Computed values

HSE06 predicts that neutral interstitial carbon in orthorhombic C1 Co2 Hf1 Si1 (Cmcm) (30-atom host supercell) has a near-Fermi-level density of states (DOS, window half-width ≈ 0.4 eV) of 0.437 states/eV per atom.

PBEsol gives a neutral Li interstitial in Ca2GeP2 (Cmc21) (30-atom cell, from the pure elements) an energy of formation of 0.1 eV.

r2SCAN gives a (100) film of Lu2Ni2In (about 7 Å thick, with Y for the outermost Lu) an E_vac − EF of 3.1 eV.

HSE06 predicts that zircon TbVO₄ has a largest on-site spin moment of 5.922 μB.

HISS predicts that an atomically thin sheet of monoclinic S3 Te1 W2 (C2/m) (1 monolayer) has a calculated band-gap energy of 2.2 eV.

HSE06+D3(BJ) predicts that monoclinic S4 Se2 Ta1 W2 (Cm) has a near-Fermi-level density of states (DOS, window half-width ≈ 0.2 eV) of 0.256 states/eV per atom.

N12 predicts that the (110) surface of V2CrCo (P4/mmm) (8.1 Å film) has a near-Fermi-level density of states (DOS, window half-width ≈ 0.2 eV) of 1.225 states/eV per atom, a spin polarization around the Fermi energy of 11.07 % and a largest on-site spin moment of 0.644 μB.

WC gives tetragonal Au1 Ga1 Zn4 (P4/mmm) a near-Fermi-level density of states (DOS, window half-width ≈ 0.4 eV) of 0.201 states/eV per atom.

optB88-vdW predicts that the neutral palladium vacancy (site 2 of 3) in orthorhombic O3 Pd2 (Cmmm) (supercell of 30 atoms, under palladium-rich conditions) (remark: doubtful: it includes the strain energy of another functional's geometry) has an energy of formation of 3.2 eV.

HSE06 predicts that the (1 0 0) surface plane of tetragonal Te1 Zn1 (P4₂/mnm) (d_slab = 11.1 Å) has an E_vac − E_VBM of 5.8 eV. When Te1 Zn1 (F-43m) is measured, the ionisation energy is 5.79 eV.

MACE-MPA-0 (machine-learned potential) gives tetragonal Al5 Co4 Ir1 (P4/mmm) (remark: without LO-TO splitting) a top zone-centre optical mode of 377 cm⁻¹.

r2SCAN+D3(BJ) gives monoclinic S4 Se4 Sn3 V1 (P2/m) a cell parameter a of 6.407 Å, a cell length b of 3.655 Å and a c lattice constant of 12.03 Å.

PBEsol predicts that tetragonal Cr1 Pt12 Sn3 (P4/mmm) has a cell parameter a of 3.969 Å and a c lattice constant of 15.92 Å.

r2SCAN+SOC gives a neutral Pd vacancy (14-fold site) in La2Pd5Ge2 (P4/mmm) (36-atom cell) a near-Fermi-level density of states (DOS, window half-width ≈ 0.4 eV) of 0.484 states/eV per atom.

optPBE-vdW gives the (1 0 0) surface plane of tetragonal Al1 Cu2 In1 Te4 (I4̄2m) (d_slab = 15.2 Å) an E_vac − E_VBM of 4.6 eV.

r2SCAN predicts that the (101) surface of Hf4IrAs (P4/mcc) (6.3 Å film) has a near-Fermi-level density of states (DOS, window half-width ≈ 0.2 eV) of 0.848 states/eV per atom.